First-principles data

Formula  Symmetry  Theory  Mixing energy relative to Ca<sub>2</sub>RhAgN and Sr<sub>2</sub>RhAgN in the P4/mmm structure [meV/atom]
orthorhombic SrCaRhAgN  Pmmm, no. 47  RPA@r2SCAN  15.56